First-principles data

(11-20) LiNbO3-type TaLiO3 surface, 7.8 Å thin film / DFT-PBE / mean nearest-neighbour distance: 1.914 Å / z_max − z_min of the slab's atomic positions: 7.827 Å / shortest interatomic distance: 1.804 Å
Sb2Se3 (Pnma), sheet, 3 layers / PBE+D3(BJ) / mean nearest-neighbour distance: 2.682 Å / thickness between the outermost atoms: 17.07 Å / average spacing between adjacent layers: 5.914 Å
(010) orthorhombic WP2 surface, 11.1 Å thin film / DFT (LDA) / mean nearest-neighbour distance: 2.267 Å / z_max − z_min of the slab's atomic positions: 10.10 Å / shortest interatomic distance: 2.140 Å
(11-20) Al6NiRu surface (No. 187), 8.4 Å thin film / DFT (LDA) / mean nearest-neighbour distance: 2.428 Å / z_max − z_min of the slab's atomic positions: 6.704 Å / shortest interatomic distance: 2.277 Å
PdPtSbBi (P3m1), (11-20) surface, 4.2 Å film / DFT-PBEsol / mean nearest-neighbour distance: 2.624 Å / z_max − z_min of the slab's atomic positions: 2.826 Å / shortest interatomic distance: 2.596 Å
(10-10) layered hexagonal AlN surface (No. 194), 5.7 Å thin film / DFT-PBE / mean nearest-neighbour distance: 1.883 Å / z_max − z_min of the slab's atomic positions: 3.901 Å / shortest interatomic distance: 1.870 Å
InGaSe2 (R3m), sheet, 2 layers / PBE+D3(BJ) / mean nearest-neighbour distance: 2.573 Å / thickness between the outermost atoms: 13.28 Å / average spacing between adjacent layers: 8.150 Å
(100) NiCoIrSi6 surface (No. 107), 5.7 Å thin film / DFT-PBEsol / mean nearest-neighbour distance: 2.295 Å / z_max − z_min of the slab's atomic positions: 3.943 Å / shortest interatomic distance: 2.250 Å
Janus PtSSe (No. 156), 2D sheet, number of layers: 2 / PBE+D3(BJ) / mean nearest-neighbour distance: 2.445 Å / thickness between the outermost atoms: 7.413 Å / average spacing between adjacent layers: 4.867 Å
(11-20) Al3NiCoAg surface (No. 156), 8.4 Å thin film / DFT-PBE / mean nearest-neighbour distance: 2.483 Å / z_max − z_min of the slab's atomic positions: 6.932 Å / shortest interatomic distance: 2.386 Å
SrSi2 (P-3m1), (11-20) surface, 5.9 Å film / DFT-PBEsol / mean nearest-neighbour distance: 2.698 Å / z_max − z_min of the slab's atomic positions: 4.517 Å / shortest interatomic distance: 2.362 Å
(010) TiSiN2O surface (No. 9), 5.8 Å thin film / DFT-PBEsol / mean nearest-neighbour distance: 1.695 Å / z_max − z_min of the slab's atomic positions: 5.494 Å / shortest interatomic distance: 1.622 Å
(11-20) InBP2 surface (No. 160), 5.5 Å thin film / DFT-PBE / mean nearest-neighbour distance: 2.087 Å / z_max − z_min of the slab's atomic positions: 4.369 Å / shortest interatomic distance: 1.911 Å
TiSnSSe3 (Pm), sheet, 2 layers / PBE+D3(BJ) / mean nearest-neighbour distance: 2.539 Å / thickness between the outermost atoms: 9.142 Å / average spacing between adjacent layers: 5.974 Å
(010) ZnHgCdS3 surface (No. 8), 6.1 Å thin film / DFT-PBE / mean nearest-neighbour distance: 2.388 Å / z_max − z_min of the slab's atomic positions: 4.491 Å / shortest interatomic distance: 2.273 Å
ordered GeTe0.25S0.75, 2D sheet / DFT-PBE / mean nearest-neighbour distance: 2.471 Å / thickness between the outermost atoms: 2.841 Å / a-axis lattice constant: 7.644 Å / unit cell dimension b: 9.050 Å / average distance between S and its 3 nearest neighbours: 2.464 Å / average distance between Te and its 3 nearest neighbours: 2.815 Å
SnSTe (No. 6), 2D sheet, 1 layer thick / PBE+D3(BJ) / mean nearest-neighbour distance: 2.724 Å / thickness between the outermost atoms: 9.744 Å / a-axis lattice constant: 3.835 Å / unit cell dimension b: 6.726 Å
(100) β-AlGaO3 surface, 11.7 Å thin film / DFT-PBEsol / mean nearest-neighbour distance: 1.844 Å / z_max − z_min of the slab's atomic positions: 9.844 Å / shortest interatomic distance: 1.810 Å
(110) B2 RuSi surface, 6.2 Å thin film / DFT-PBE / mean nearest-neighbour distance: 2.506 Å / z_max − z_min of the slab's atomic positions: 4.186 Å / shortest interatomic distance: 2.469 Å
(001) rock-salt TaC surface, 6.7 Å thin film / DFT-PBEsol / mean nearest-neighbour distance: 2.152 Å / z_max − z_min of the slab's atomic positions: 4.616 Å / shortest interatomic distance: 2.075 Å
(110) ZnFe2LiAs2 surface (No. 51), 5.8 Å thin film / DFT-PBEsol (remark: doubtful) / mean nearest-neighbour distance: 2.367 Å / z_max − z_min of the slab's atomic positions: 5.087 Å / shortest interatomic distance: 2.239 Å
(010) ordered In0.4Ga0.6As0.8Sb0.2 surface (No. 8), 8.4 Å thin film / DFT-PBEsol / mean nearest-neighbour distance: 2.505 Å / z_max − z_min of the slab's atomic positions: 7.043 Å / shortest interatomic distance: 2.436 Å
(100) ordered NiGe0.5Si0.5 surface (No. 4), 14.0 Å thin film / DFT-PBE / mean nearest-neighbour distance: 2.360 Å / z_max − z_min of the slab's atomic positions: 12.83 Å / shortest interatomic distance: 2.265 Å
(11-20) SnCdSb2 surface (No. 160), 4.7 Å thin film / DFT-PBE / mean nearest-neighbour distance: 2.787 Å / z_max − z_min of the slab's atomic positions: 3.372 Å / shortest interatomic distance: 2.775 Å